Crystal	Symmetry	System	Method	Result
AgAlTeSe	#9	valence-band holes	r2SCAN + spin-orbit coupling	thermopower at 900 K for a doping level of 1e+18 cm⁻³ 705 uV/K; thermopower at 900 K for a doping level of 1e+19 cm⁻³ 508 uV/K; thermopower at 900 K for a doping level of 1e+20 cm⁻³ 317 uV/K; thermopower at 900 K for a doping level of 1e+21 cm⁻³ 151 uV/K
pseudobrookite Ga2TiO5	-	n-type carriers	r2SCAN + spin-orbit coupling	thermopower at 600 K for a doping level of 1e+18 cm⁻³ -670 uV/K; thermopower at 600 K for a doping level of 1e+19 cm⁻³ -472 uV/K; thermopower at 600 K for a doping level of 1e+20 cm⁻³ -280 uV/K; thermopower at 600 K for a doping level of 1e+21 cm⁻³ -128 uV/K
Zr3O3N2	#63	-	r2SCAN	large-polaron binding energy for holes 159 meV; large-polaron binding energy for electrons 166 meV
MoZn6	#225	-	r2SCAN	ω_max 252 cm⁻¹; average phonon frequency 148 cm⁻¹; Debye temperature θD from the average phonon frequency 283 K; width of the widest forbidden frequency range between phonon bands 0 cm⁻¹; E_ZPE 27.5 meV per atom; isochoric specific heat capacity (298 K) 0.341 kJ/(kg K)